Simulation summary

When the intrinsic stacking fault on (111) in cubic ZnSe [F-43m] (εxx = εyy = +2%, with x and y in the plane) is calculated with PBEsol on r2SCAN geometries (remark: not checked against measurements), the fault energy is 24.8 mJ/m². When the intrinsic (111) stacking fault in a random A1-type Ag0.75Mg0.25 solid solution (in the absence of segregation) is calculated with PBEsol on r2SCAN geometries (remark: the same calculation in r2SCAN missed its lab check), the fault energy is -0.5 mJ/m². We ran PBEsol on r2SCAN geometries on the intrinsic (111) stacking fault in a random A1-type Al0.667Zn0.333 solid solution (in the absence of segregation) (remark: the same calculation in r2SCAN missed its lab check) and found that its fault energy is 170 mJ/m². We ran LDA on r2SCAN geometries on the inversion domain boundary of the type IDB* on (10-10) in CdS [P63mc] (under 3% tensile strain along the plane's normal, counting the work against that constant stress) (remark: not checked against measurements) and found that its fault energy is 97.6 mJ/m².